Calculated properties

Task: estimate the RPA@r2SCAN result for monteponite (CdO).
Answer: heat of formation -1.24 eV atom⁻¹
As measured, it has a formation enthalpy of -254.6 kJ/mol (298 K).

Task: estimate the optB86b-vdW result for ZnPS3 (C2/m) (remark: doubtful: it includes the strain energy of another functional's geometry).
Answer: heat of formation -0.53 eV atom⁻¹

Q: What does r2SCAN+rVV10 give for Ge2S3Se (Pm)?
A: The heat of formation is -0.30 eV atom⁻¹.

Task: estimate the r2SCAN+SOC result for MoAg2 (R-3m) (remark: doubtful: it includes the strain energy of another functional's geometry).
Answer: heat of formation 0.42 eV atom⁻¹

Task: estimate the DFT (LDA) result for Ba2Ga2Al2Se3S5 (P1) (remark: doubtful: it includes the strain energy of another functional's geometry).
Answer: heat of formation -1.32 eV atom⁻¹

Task: estimate the DFT-PBEsol result for Be3HgS4 (P-43m).
Answer: heat of formation -0.77 eV atom⁻¹

Q: What does DFT (LDA) give for HfSi2GeS8 (Cmm2) (remark: doubtful: it includes the strain energy of another functional's geometry)?
A: The heat of formation is -0.71 eV atom⁻¹.

Task: estimate the rVV10 result for MgSnS2 (P63mc).
Answer: heat of formation -1.00 eV atom⁻¹